DFT results

[rev-vdW-DF2] elementary step C2H5* + O* → CH3CH* + OH* on Ir(100): dTS(C-H), breaking bond = 1.40 angstrom, r(H···O) of the newly forming bond in the transition structure = 1.21 angstrom, rigid-slab imaginary frequency at the first-order saddle point, given as a positive number = 1378 cm-1, q_ads(TS), net Bader charge = -0.69 e, zero-point vibrational energy correction to the forward reaction barrier = -0.19 eV
[rev-vdW-DF2] the reaction Rh(Me-amd)(CO)2* → Rh(CH3NC(CH3)NCH2)(CO)2* + H* on Rh(111) precovered with 23.5 B per nm², 1.57 nm² cell, Me-amd: N,N'-dimethylacetamidinate (remark: the layer has a lower arrangement that the search missed; the surface itself rearranges; the search may have missed a lower arrangement of the layer): dTS(C-H), breaking bond = 1.39 angstrom, rigid-slab imaginary frequency at the first-order saddle point, given as a positive number = 462 cm-1, q_ads(TS), net Bader charge = -2.93 e, zero-point vibrational energy correction to the forward reaction barrier = -0.13 eV